Calculated properties

r²SCAN+rVV10 gives a-HfTaZrOx (Hf:Ta:Zr = 57:37:6) (remark: a learned potential made the glass) a dens. of 8.429 g cm⁻³, a Young's modulus (Y) of 114 GPa, a cation coordination number (mean) of 6.13, a mean bond length ⟨d⟩ of 2.060 angstrom and a formation energy of -3.42 eV per atom.
r²SCAN+rVV10 predicts that a-Si-Ca-O-N (cation ratio Si:Ca = 78:22, N/(N+O) = 0.54) (remark: a learned potential made the glass) has a dens. of 2.833 g cm⁻³, a Young's modulus (Y) of 136 GPa, a cation coordination number (mean) of 4.45, a mean bond length ⟨d⟩ of 1.927 angstrom and a formation energy of -2.01 eV per atom.
r²SCAN predicts that amorphous Ge45Ga8Se28S19 (remark: a learned potential made the glass) has an ε(0) of 18.7.
a learned potential predicts that a-Ge–As–Te–Se (11.5 at.% Ge, 47 at.% As, 12 at.% Te and 29.5 at.% Se) has a dens. of 4.551 g cm⁻³, an atomic density (N) of 33.34 atoms/nm³ and an average CN of 2.733.
r²SCAN+rVV10 gives a-SnInMgOx (Sn:In:Mg = 54:37:9) (remark: a learned potential made the glass) a dens. of 6.536 g cm⁻³, a Young's modulus (Y) of 124 GPa, a cation coordination number (mean) of 5.77, a mean bond length ⟨d⟩ of 2.102 angstrom and a formation energy of -1.85 eV per atom.
r²SCAN+rVV10 predicts that amorphous Hf49Ti30Al21 oxide (remark: a learned potential made the glass) has a dens. of 6.800 g cm⁻³, a Young's modulus (Y) of 144 GPa, a cation coordination number (mean) of 5.85, a mean bond length ⟨d⟩ of 2.009 angstrom and a formation energy of -3.50 eV per atom.
HSE06 gives amorphous As27Ge18Se46.8Te8.2 (remark: a learned potential made the glass) a computed band gap (tail states excluded) of 2.07 eV.
r²SCAN+rVV10 predicts that a-SiBC (atomic ratio Si:B:C = 54:34:12, density 2.315 g/cm³) (remark: a learned potential made the glass) has a Young's modulus (Y) of 147 GPa, a mean bond length ⟨d⟩ of 2.061 angstrom, a formation energy of 0.356 eV per atom and a pressure (−Tr(σ)/3) of -4.6 GPa.
r²SCAN with HSE06's shift predicts that a-Si-Sr-B-O-N (cation ratio Si:Sr:B = 59:24:17, N/(N+O) = 0.54) (remark: a learned potential made the glass) has a computed Tauc gap energy ET of 4.85 eV and a RI at 633 nm of 1.792.
r²SCAN gives amorphous Si47Mg23La20Al10 oxide (remark: a learned potential made the glass) a formation energy of -3.134 eV per atom.
r²SCAN predicts that a-SiCN (atomic ratio Si:C:N = 40:33:27, density 2.444 g/cm³) (remark: a learned potential made the glass) has an ε(0) of 10.6.
r²SCAN predicts that a-Ge–Si–Se (30 at.% Ge, 38 at.% Si and 32 at.% Se) (remark: a learned potential made the glass) has an ε(0) of 14.1.
r²SCAN with HSE06's shift predicts that a-As–Sb–Se (39 at.% As, 26 at.% Sb and 35 at.% Se) (remark: a learned potential made the glass; this method failed a lab check: Tauc gap, between like materials) has a computed Tauc gap energy ET of 0.916 eV.
r²SCAN with HSE06's shift predicts that a-Ag–As–Se (5 at.% Ag, 43 at.% As and 52 at.% Se) (remark: a learned potential made the glass; this method failed a lab check: Tauc gap, between like materials) has a computed Tauc gap energy ET of 1.31 eV.
r²SCAN with HSE06's shift predicts that amorphous As35Se65 (remark: a learned potential made the glass) has a RI at 1550 nm of 2.746.
r²SCAN+rVV10 predicts that a-HfAlYScOx (Hf:Al:Y:Sc = 40:26:22:12) (remark: a learned potential made the glass) has a dens. of 6.559 g cm⁻³, a Young's modulus (Y) of 135 GPa, a cation coordination number (mean) of 5.92, a mean bond length ⟨d⟩ of 2.099 angstrom and a formation energy of -3.65 eV per atom.
r²SCAN+rVV10 predicts that a-SnGeInOx (Sn:Ge:In = 56:29:15) (remark: a learned potential made the glass) has a dens. of 5.992 g cm⁻³, a Young's modulus (Y) of 107 GPa, a cation coordination number (mean) of 5.50, a mean bond length ⟨d⟩ of 2.019 angstrom and a formation energy of -1.72 eV per atom.
r²SCAN gives amorphous aluminum tantalum oxide (Ta/(Al+Ta) = 0.2) (remark: a learned potential made the glass) an ε(0) of 9.94.
r²SCAN+rVV10 gives amorphous Ge43In12Se23Te22 (remark: a learned potential made the glass) a dens. of 5.316 g cm⁻³, a Young's modulus (Y) of 34.0 GPa, a mean coordination number (MCN) of 3.24, a mean bond length ⟨d⟩ of 2.622 angstrom and a formation energy of -0.101 eV per atom.
r²SCAN predicts that Co–Si–B metallic glass (66 at.% Co, 19 at.% Si and 15 at.% B) (remark: a learned potential made the glass) has a dens. of 7.560 g cm⁻³, a mean coordination number (MCN) of 11.9, a mean bond length ⟨d⟩ of 2.422 angstrom and a formation energy of -0.109 eV per atom.
r²SCAN+rVV10 gives a-NbZrYScOx (Nb:Zr:Y:Sc = 34:30:20:16) (remark: a learned potential made the glass) a dens. of 5.007 g cm⁻³, a Young's modulus (Y) of 105 GPa, a cation coordination number (mean) of 6.33, a mean bond length ⟨d⟩ of 2.125 angstrom and a formation energy of -3.43 eV per atom.
r²SCAN gives a-SiBAlZnOx (Si:B:Al:Zn = 49:21:15:15) (remark: a learned potential made the glass) an ε(0) of 5.16.
r²SCAN gives Co–Zr–B metallic glass (65 at.% Co, 13 at.% Zr and 22 at.% B) (remark: a learned potential made the glass) a dens. of 7.897 g cm⁻³, a mean coordination number (MCN) of 11.8, a mean bond length ⟨d⟩ of 2.488 angstrom and a formation energy of -0.103 eV per atom.
r²SCAN gives a-Ga–Sb–Te–Se (12 at.% Ga, 30 at.% Sb, 25 at.% Te and 33 at.% Se) (remark: a learned potential made the glass) an ε(0) of 29.1.
r²SCAN gives a-Ge–Se–S (22 at.% Ge, 72 at.% Se and 6 at.% S) (remark: a learned potential made the glass) an ε(0) of 7.20.
r²SCAN with HSE06's shift gives amorphous La63Zr29Al8 oxide (remark: a learned potential made the glass) a computed Tauc gap energy ET of 5.16 eV and a RI at 633 nm of 2.059.
r²SCAN with HSE06's shift predicts that a-Ge–Te–Se (19 at.% Ge, 23 at.% Te and 58 at.% Se) (remark: a learned potential made the glass) has a RI at 1550 nm of 2.930.
r²SCAN with HSE06's shift gives amorphous La55Ba45 oxide (remark: a learned potential made the glass) a computed Tauc gap energy ET of 4.28 eV and a RI at 633 nm of 1.997.
r²SCAN with HSE06's shift gives a-InSnGaAlOx (In:Sn:Ga:Al = 47:30:15:8) (remark: a learned potential made the glass) a RI at 633 nm of 2.048.
r²SCAN with HSE06's shift predicts that amorphous lanthanum zirconium oxide (Zr/(La+Zr) = 0.23) (remark: a learned potential made the glass) has a computed Tauc gap energy ET of 5.10 eV and a RI at 633 nm of 2.091.
r²SCAN with HSE06's shift gives a-Hf-La-Zr-O-N (cation ratio Hf:La:Zr = 54:26:20, N/(N+O) = 0.41) (remark: a learned potential made the glass) a computed Tauc gap energy ET of 3.32 eV and a RI at 633 nm of 2.395.
r²SCAN+rVV10 gives a-Si-Al-O-N (cation ratio Si:Al = 73:27, N/(N+O) = 0.21) (remark: a learned potential made the glass) a dens. of 2.617 g cm⁻³, a Young's modulus (Y) of 113 GPa, a cation coordination number (mean) of 4.04, a mean bond length ⟨d⟩ of 1.696 angstrom and a formation energy of -2.54 eV per atom.